* initially bare Rh(111), after adsorbing 16.1 F per nm², reaction HF(g) → F(surface) + 1/2 H2(g), 0.75 nm² cell: RPBE//r²SCAN+rVV10 (remark: r2SCAN+rVV10 missed its lab check; a rebuilt layer, which a real surface needn't reach; r2SCAN+rVV10's magnetism here may be an artefact) mean reaction energy between zero coverage and this coverage 0.86 eV
* a-InGaZnO₄ terminated by OH at an areal density of 6.9 nm⁻², band of the C-C stretch of CH3 bonded to C (mixed with the skeletal bend at SiH2 bonded to N and O; bend of OH bonded to Ga and In; the 4th highest in wavenumber of 4 such; one mode per cell) at the reacting site before the step O-SiH2(NHtBu)* + H2O → O-SiH2(OH)* + tBuNH2 (earlier: SiH2(NHtBu)2 binds at O-H and loses NHtBu as tBuNH2), 1.2 nm² cell: r²SCAN+rVV10 (remark: not checked against measurements; one small patch, and a learned potential made the glass) I_IR per cell (E ⊥ surface) 23 km/mol
* Mo₃Si (#223), interstitial platinum (Ptᵢ) diffusion: r2SCAN meta-GGA (remark: not checked against measurements; a lower, disordered structure isn't counted) 3D migration barrier 1.39 eV, formation energy of the highest transition state for Pt migration, referenced to bulk Pt 7.20 eV
* rearranged form of bare β-Si3N4(0001), after adsorbing 6.0 HF per nm², reaction HF(g) → HF(surface, split or whole), 1.50 nm² cell: rev-vdW-DF2//r²SCAN+rVV10 (remark: not checked against measurements; a rebuilt layer, which a real surface needn't reach; its edge-sharing tetrahedra may be unusually reactive) mean reaction energy between zero coverage and this coverage -3.82 eV, mean energy change of the reaction on going from 4.7 nm⁻² to this coverage -4.06 eV
* amorphous oxide of In and Ga in the atomic ratio 1:2, O atom (bonded to 1 In and 3 Ga; 3.97 Å from the defect) at interstitial H (charge +1; as a hydroxyl; nearest metals Ga at 2.3 Å, Ga at 2.4 Å, In at 2.5 Å, Ga at 3.0 Å and In at 3.0 Å): r2SCAN meta-GGA (remark: not checked against measurements; a learned potential made the glass; without the cell's charged background, about 0.2 eV higher per unit of positive charge; with the core hole its sign may differ) initial-state O 1s core-level binding energy shift relative to the O average in the defect-free film 0.17 eV, initial-state O 1s core-level binding energy shift relative to the same atom in the defect-free structure 0.11 eV
* an O vacancy with added F near the interface of amorphous SiO2 on monolayer MoS2, 1.8 Å into the amorphous SiO2 from interface 1: HISS (remark: one site in one model; includes a wider rearrangement of the stack; not checked against measurements) passivation reaction energy (negative if exothermic) exchanging atoms with F₂ molecules at a Fermi level at mid-gap of monolayer MoS₂ -4.87 eV, passivation reaction energy (negative if exothermic) from HF, releasing 1/2 H2 (Fermi level at mid-gap of monolayer MoS2) -1.83 eV
* reaction Ru(CH2CHCH2)2(cod)* + O* → Ru(CH2CHCH2)2* + cyclo[CH(O)CH2CH2CHCHCH2CH2CH]* on Ru(0001) precovered with 7.5 O per nm², 1.59 nm² cell, cod: 1,5-cyclooctadiene: r²SCAN+rVV10//rev-vdW-DF2 (remark: the same calculation in rev-vdW-DF2 missed its lab check on clean surfaces' barriers; only an estimate, as no saddle converged) reaction barrier referenced to the separately adsorbed reactants 3.64 eV
* BN (#216), substitutional titanium on the boron site, charge -1, spin 1, about Td symmetry, nucleus: N with 4 B at 1.56 to 1.59 Å, 3.0 Å from the atom with the most spin, mean of 12 alike: DD-PBE0 on HSE06 geometries ¹⁴N isotropic hyperfine coupling constant 0.16 MHz, ¹⁴N anisotropic hyperfine constant b (A∥ = a + 2b) 0.20 MHz, Voronoi spin population of the atom 0.004 electrons
* aqueous conversion of [NiCl4(H2O)2]⁻ (octahedral, doublet) to [NiCl4(H2O)]⁻ (square pyramidal, doublet), balanced by liquid water: r²SCAN-D4/SMD//B3LYP-D4 with no outer waters (remark: not checked against measurements) standard Gibbs energy change at 25 °C 4.3 kJ mol⁻¹
* short-circuited TiN(111)/Hf₀.₅Zr₀.₅O₂(001)/TiN(111) capacitor with a polar Pca2_1 film and N-terminated electrodes, 8 cation planes thick, ordered alloy, rock-salt TiN strained to fit the film, abrupt single-domain model, polarization counted from cubic fluorite, planes counted from the interface that the polarization points away from: r²SCAN+rVV10 (remark: not checked against measurements; an electrode reconstructed) local cation–anion polar displacement normal to the interface at cation plane 2 0.35 Å, local cation–anion polar displacement normal to the interface at cation plane 3 0.36 Å, local cation–anion polar displacement normal to the interface at cation plane 4 0.36 Å, local cation–anion polar displacement normal to the interface at cation plane 5 0.36 Å, local cation–anion polar displacement normal to the interface at cation plane 6 0.38 Å, local cation–anion polar displacement normal to the interface at cation plane 7 0.39 Å
* α-cristobalite SiO₂(101) with a single-silanol density of 4.9 nm⁻², reaction OH* + phenol → OPh* + H2O (surface group's replacement), 1.63 nm² cell: transition-state theory on HSE06-D3(BJ)//r²SCAN+rVV10 with a ωB97M-V cluster correction (remark: not checked against measurements) log10(k_f/s⁻¹) at 400 °C starting from the adsorbed pre-reaction complex 0.7
* monoclinic HfO₂, substitutional gadolinium on the hafnium site: HSE06 hybrid DFT (remark: the host's gap may be too narrow; not checked against measurements; 4f levels left out) (-/+) level relative to the valence band maximum 0.81 eV, (-/+) level's depth below the conduction band minimum 4.92 eV
* second transition state in the aqueous oxidation of the Si-Ge bond of Si(OH)3-GeH3 (a cluster model of SiGe) by H2O2 with HCl, 3 further explicit waters, etchant at 1 mol/L, its parts already together, multistep oxidation; at this point: Ge-O forms, Si-Ge breaks, O-O breaks and H transfer: B3LYP-D4/C-PCM length of the Si–Ge bond to the leaving group 2.510 Å, unsigned wavenumber of the imaginary mode 473 cm^-1
* V_C near the interface of SiO₂ on the 4H polytype of SiC, (112̄0) face, 6.9 Å into the 4H-SiC from interface 1, at a site bonded to 4 Si: HSE06 hybrid DFT (remark: one site in one model; a metastable level; this method missed its lab check; includes rebonding) vertical -1-to--2 level measured from the valence band maximum of 4H-SiC 3.53 eV, Franck-Condon relaxation energy in charge state -2 after the vertical transition from -1 0.85 eV, vertical -2-to--1 level measured from the valence band maximum of 4H-SiC 2.15 eV, Franck-Condon relaxation energy in charge state -1 after the vertical transition from -2 0.53 eV, configuration coordinate displacement ΔQ for the -1/-2 transition 3.8 amu^½ Å
* amorphous In-Ga-Zn oxide (In:Ga:Zn = 1:3:2), O atom (bonded to 1 In, 1 Ga and 1 Zn; 3.22 Å from the defect) at an O vacancy (charge 0; the missing O was bonded to 2 In and 1 Ga; nearest metals In at 1.3 Å, In at 1.8 Å, Ga at 2.9 Å, Zn at 3.3 Å and Zn at 3.5 Å): LAK on r²SCAN geometries (remark: such values missed their lab check; a learned potential made the glass) C_Q(¹⁷O) 4.20 MHz
* a-InGaZnO (In:Ga:Zn = 3:2:1), O atom (bonded to 2 Ga and 1 Zn; 3.03 Å from the defect) at interstitial H (charge -1; as H on metal; nearest metals Zn at 1.8 Å, In at 1.9 Å, Ga at 2.6 Å, Ga at 3.0 Å and In at 3.0 Å): LAK on r²SCAN geometries (remark: such values missed their lab check; a learned potential made the glass; usually not the lowest form at this charge) C_Q(¹⁷O) 4.68 MHz